{"formula": "wolframite-type scandium niobate", "xc": "hybrid DFT (HSE06)", "average distance between Sc and its 6 nearest neighbours [Å]": 2.123}